Calculated properties

r²SCAN run on FeGaTa4 (P4/mcc, no. 124) finished: B_0 = 202 GPa
r²SCAN run on K3AlO3 (C2/m) finished: B_0 = 46 GPa
r²SCAN run on alpha-Ta2C (P-3m1) finished: B_0 = 273 GPa
r²SCAN run on Cu2S3Si (Cmc2_1, no. 36) finished: B_0 = 88 GPa